Simulation summary

TaVO5 (Pm), at 5 GPa by GW (G0W0 from PBE) -> calculated E_g^dir 2.592 eV
orthorhombic TiZrPb2O6 (Pmm2), ε_biax = +4.5% in the (001) plane, all other strains zero by r²SCAN (remark: doubtful: the cells may differ in a second way, such as a distortion that only some of them made, so their differences needn't come from the stated change) -> average electron effective mass 0.40 m₀